First-principles data

DFT (PBEsol) predicts that La4Ni3PtBi4 (P-43m) (remark: doubtful: the gap is so narrow that the bands may be inverted) has a hole mass (harmonic mean over directions) of 0.113 m_e.